Simulation summary

Hf₅CN₄(110) slab (space group I4/mmm), 9.0 Å film / DFT-LDA / WF 2.47 eV
Mg-Ag-Bi compound MgAgBi (space group P4/nmm), (001)-oriented surface, 6.9 Å film / EV93 (remark: doubtful) / WF 3.19 eV
Zr-Au-Al compound ZrAu₂Al₂ (space group P4/nmm), (100)-oriented surface, 6.1 Å film / r²SCAN / WF 4.44 eV
nickel tin arsenide Ni₈SnAs₂ (space group P1̄), (001)-oriented surface, 12.0 Å film / GGA-PBEsol / WF 4.89 eV